cubic calcium fluoride, pair made of O substituting for F and a F vacancy, charge state 0, C_2v symmetry | r²SCAN | ⟨d(O–Ca)⟩ over 4 Ca neighbors of the defect O: 2.243 angstrom | total spin magnetic moment: 0 Bohr magnetons